{"formula": "bare monoclinic HfO2(-111)", "case": "one impact of a neutral 25 eV Ar atom, incident along the normal, on a line that passes 0.80 Å from O 1.2 Å below the top and 1.59 Å from Hf 1.2 Å below the top, slab at 0 K, depths below the host's highest atom, negative above it", "xc": "r²SCAN molecular dynamics", "remark": "one trajectory, not a mean", "distance from the projectile to its nearest atom (at 36.4 fs) [Å]": 1.84, "distance from the projectile to its nearest atom (at 52.4 fs) [Å]": 2.07, "distance from the projectile to its nearest atom (at 101 fs) [Å]": 2.64, "distance from the projectile to its nearest atom (at 131 fs) [Å]": 3.51, "distance from the projectile to its nearest atom (at 146 fs) [Å]": 3.97, "distance from the projectile to its nearest atom (at 176 fs) [Å]": 4.17}